| formula | symmetry | system | method | remark | formation energy [eV] |
|---|---|---|---|---|---|
| intermetallic Ca2Pt4Zn3Ga | #115 | neutral calcium vacancy defect (VCa), 30-atom cell, from the pure elements | MS0 | doubtful: it includes the strain energy of another functional's geometry | 3.89 |
| ordered Sc0.625Al0.375N | #99 | neutral interstitial oxygen atom (O_i), 32-atom cell, from the pure elements | r²SCAN | - | -0.21 |
| BaSrGa4O8 | P-31m | neutral Ba interstitial, 42-atom cell, from the pure elements | vdW-DF3-opt2 | doubtful: it includes the strain energy of another functional's geometry | 2.17 |
| CaMo6Te6 | P-6 | neutral Te vacancy (site 1 of 2), 26-atom cell, from the pure elements | GGA-PBEsol | - | 2.51 |
| intermetallic Nb3Mo3PtAl | #146 | neutral platinum vacancy defect (VPt), 32-atom cell, from the pure elements | r²SCAN | - | 4.34 |
| calcium yttrium selenide (Ca6YSe8) | #225 | neutral interstitial hydrogen atom (H_i), 30-atom cell, from the pure elements | HSE | doubtful: it includes the strain energy of another functional's geometry | -0.77 |
| Ga7P2Sb5 | Cm | neutral Ga vacancy (site 7 of 7), 42-atom cell, from the pure elements | r2SCAN+SOC | doubtful: it includes the strain energy of another functional's geometry | 3.28 |
| C2BiO3 | #12 | neutral oxygen vacancy defect (VO) (5-fold site), 36-atom cell, from the pure elements | rev-vdW-DF2 | - | 3.74 |
| tantalum copper germanide (TaCuGe) | #62 | neutral tantalum vacancy defect (VTa), 24-atom cell, from the pure elements | BEEF-vdW | doubtful: it includes the strain energy of another functional's geometry | 1.28 |
| copper chromium oxide (CuCrO2) | #63 | neutral copper vacancy defect (VCu), 32-atom cell, from the pure elements | r²SCAN | doubtful | 1.27 |
| nickel aluminum telluride (Ni6AlTe2) | #8 | neutral tellurium interstitial (Te_i), 36-atom cell, from the pure elements | HSE | doubtful: it includes the strain energy of another functional's geometry | 1.87 |
| intermetallic TiNbZn2 | #123 | neutral niobium vacancy defect (VNb), 32-atom cell, from the pure elements | r²SCAN | - | 2.17 |
| TiMo3S6Se2 | Pm | neutral Mo vacancy (site 3 of 3), 24-atom cell, from the pure elements | rVV10 | doubtful: the cell, or its vacuum, may be too small for this result | 5.28 |
| Ba2TiSe4 | P21/m | neutral O interstitial, 28-atom cell, from the pure elements | MACE-MPA-0+D3(BJ) (machine-learned potential) | - | -2.00 |
| intermetallic RuCo2CuAl4 | #166 | neutral cobalt vacancy defect (VCo), 32-atom cell, from the pure elements | GGA-PBEsol | - | 0.95 |
| indium gallium aluminum nitride (In4GaAl3N8) | #6 | neutral indium vacancy defect (VIn) (site 4 of 4), 32-atom cell, from the pure elements | GGA-PBEsol | - | 6.26 |
| calcium rhodium nickel antimonide (Ca2RhNi3Sb4) | #115 | neutral antimony vacancy defect (VSb) (site 3 of 3), 30-atom cell, from the pure elements | r²SCAN | - | 3.24 |
| scandium gallium germanide (Sc4Ga3Ge) | #25 | neutral germanium on the scandium site (GeSc) (next to 6 Ga and 1 Ge), 32-atom cell, from the pure elements | HSE | doubtful: it includes the strain energy of another functional's geometry | 2.54 |
| copper germanide (CuGe) | #194 | neutral copper on the germanium site (CuGe), 32-atom cell, Ge-rich | DFT-LDA | doubtful: it includes the strain energy of another functional's geometry | 0.77 |
| La6Sn2Te3S | #2 | neutral tin on the tellurium site (SnTe) (site 1 of 2), 36-atom cell, from the pure elements | r²SCAN | - | 1.95 |
| intermetallic Ta5NbW6 | #71 | neutral tungsten vacancy defect (VW) (next to 1 Nb and 7 Ta), 24-atom cell, from the pure elements | OFR2 | doubtful: it includes the strain energy of another functional's geometry | 3.34 |
| intermetallic Mg4IrRh3 | #166 | neutral iridium vacancy defect (VIr), 32-atom cell, from the pure elements | r2SCAN+SOC | doubtful: it includes the strain energy of another functional's geometry | 0.78 |
| intermetallic Ca3Ag8Ga | #8 | neutral calcium vacancy defect (VCa) (next to 12 Ag, 3 Ca and 1 Ga), 36-atom cell, from the pure elements | HSE | doubtful: it includes the strain energy of another functional's geometry | 1.38 |
| intermetallic TaPd14Cu | #123 | neutral palladium vacancy defect (VPd) (site 3 of 5), 32-atom cell, from the pure elements | GGA-PBEsol | - | 1.71 |
| scandium indium aluminum nitride (Sc3In2AlN6) | #6 | neutral nitrogen vacancy defect (VN) (site 6 of 6), 48-atom cell, from the pure elements | WC | doubtful: it includes the strain energy of another functional's geometry | 1.98 |
| intermetallic RhCoAl2 | #225 | neutral rhodium on the aluminum site (RhAl), 32-atom cell, from the pure elements | HSE | doubtful: it includes the strain energy of another functional's geometry | 3.09 |
| Sn2Pt2S5Se3 | #6 | neutral sulfur vacancy defect (VS) (site 5 of 5), 24-atom cell, from the pure elements | r2SCAN+D3(BJ) | - | 2.37 |
| LaPtCu4 | F-43m | neutral Pt vacancy, 24-atom cell, from the pure elements | r²SCAN | - | 2.04 |
| LaPd4Zn | Cmmm | neutral La interstitial, 36-atom cell, from the pure elements | r2SCAN+SOC | doubtful: it includes the strain energy of another functional's geometry | 1.50 |
| scandium copper zinc silicide (Sc3CuZn3Si2) | #157 | neutral zinc on the silicon site (ZnSi), 27-atom cell, from the pure elements | MACE-MPA-0 (machine-learned potential) | - | 0.97 |
| intermetallic HfZr2 | #191 | neutral hafnium interstitial (Hf_i), 36-atom cell, Zr-rich | GGA-PBEsol | - | 4.47 |
| intermetallic ZrTa3Nb4 | #123 | neutral tantalum vacancy defect (VTa) (site 2 of 3), 32-atom cell, from the pure elements | GGA-PBEsol | doubtful | 2.75 |